Calculated properties

Task: estimate the HSE06 on r2SCAN geometries result for F-43m SiGe with [Zn_Ge] = 1.5×10²¹ cm⁻³ (6.25% of Ge sites) (ordered alloy, periodically repeated neutral dopants, lattice constants fixed at the undoped r2SCAN values, no SOC) (remark: not checked against measurements).
Answer: number of mobile holes per impurity atom 2 and calculated E_C − E_V of the undoped host 1.091 eV